DFT results

Pt$_2$NiAuAl$_6$ [P3m1]; optB88-vdW (remark: doubtful: it includes the strain energy of another functional's geometry); E$_{form}$ -0.77 eV/atom
Cs2UBr6 (dicesium uranium hexabromide) [Fm-3m]; PET-OMat-S (machine-learned potential); E$_{form}$ -1.79 eV/atom
Ti2NbMoSe8 [Cm]; rVV10; E$_{form}$ -0.78 eV/atom
Tl$_2$InBr$_4$Cl [I4mm]; DFT (LDA) (remark: doubtful: it includes the strain energy of another functional's geometry); E$_{form}$ -1.01 eV/atom
Sr$_2$Cu$_2$SiGe$_3$ [Amm2]; PET-OMAD-S (machine-learned potential); E$_{form}$ -0.45 eV/atom
Cd3Zn [Fm-3m]; hybrid DFT (HSE06) (remark: doubtful: it includes the strain energy of another functional's geometry); E$_{form}$ 0.14 eV/atom
AuAgCu6In4 [P3m1]; mBEEF; E$_{form}$ 0.01 eV/atom
TaRh [Pnma]; DFT-PBEsol; E$_{form}$ -0.43 eV/atom
AgIrS2 [P-3m1]; hybrid DFT (HSE06); E$_{form}$ -0.35 eV/atom
Fe$_2$IrCo$_2$NiGa$_2$ [P$\bar{4}$m2]; vdW-DF-cx (remark: doubtful: it includes the strain energy of another functional's geometry); E$_{form}$ -0.18 eV/atom
Ga$_3$AlNSb$_3$ [Pmm2]; PBEsol+D3 (remark: doubtful: it includes the strain energy of another functional's geometry); E$_{form}$ -0.03 eV/atom
SrPbSn2O6 [P42/mcm]; MACE-MPA-0 (machine-learned potential); E$_{form}$ -1.95 eV/atom
MgFeC$_2$O$_6$ [R$\bar{3}$]; DFT (r2SCAN); E$_{form}$ -1.83 eV/atom
PdV$_2$S$_2$Se$_4$ [C2/m]; DFT (r2SCAN) (remark: doubtful: it includes the strain energy of another functional's geometry); E$_{form}$ -0.67 eV/atom
In3Al2N3Sb2 [Imm2]; AM05 (remark: doubtful: it includes the strain energy of another functional's geometry); E$_{form}$ 0.03 eV/atom
Mg2CdSnSe4 [Pmm2]; GAM; E$_{form}$ -0.46 eV/atom
Y$_3$Hg$_4$Al$_2$ [C2/m]; DFT (LDA) (remark: doubtful: it includes the strain energy of another functional's geometry); E$_{form}$ -0.60 eV/atom
RbMgAs [P4/nmm]; PBEsol+D3(BJ); E$_{form}$ -0.77 eV/atom
Ge$_7$C$_3$ [Cm]; DFT (r2SCAN); E$_{form}$ 0.53 eV/atom
C$_4$H$_6$S [C2/c]; DFT (LDA); E$_{form}$ 0.00 eV/atom
YMnRh2 [Pmmm]; PET-OMat-S (machine-learned potential); E$_{form}$ -0.48 eV/atom
Be$_2$Zn$_3$Se$_5$ [R3m]; hybrid DFT (HSE06) (remark: doubtful: it includes the strain energy of another functional's geometry); E$_{form}$ -0.85 eV/atom
Ta$_2$NbC$_3$ [Cmcm]; DFT (r2SCAN); E$_{form}$ -0.72 eV/atom
Fe3Pt2Ni3 [P-4m2]; WC (remark: doubtful: it includes the strain energy of another functional's geometry); E$_{form}$ -0.12 eV/atom
NbRu$_2$Co [Pmm2]; DFT (r2SCAN); E$_{form}$ -0.09 eV/atom
Cr$_6$PdGa [Pm$\bar{3}$]; DFT (r2SCAN); E$_{form}$ 0.30 eV/atom
Na$_2$H$_4$InO$_4$Cl [P4/nmm]; SCAN (remark: doubtful: it includes the strain energy of another functional's geometry); E$_{form}$ -1.48 eV/atom
HgPb$_4$S$_3$Se$_2$ [I4/mmm]; DFT (LDA); E$_{form}$ -0.55 eV/atom
Rh$_6$FeCuGa$_8$ [I4/mmm]; N12 (remark: doubtful: it includes the strain energy of another functional's geometry); E$_{form}$ -0.66 eV/atom
SrCd$_2$H$_6$ [C2/m]; DFT-PBEsol; E$_{form}$ -0.01 eV/atom
C12H8AgN5Se3 [C2, #5]; r²SCAN+D3(BJ); E$_{form}$ 0.15 eV/atom
In$_2$CN$_2$O$_2$ [P6$_3$/mmc]; SCAN; E$_{form}$ -0.86 eV/atom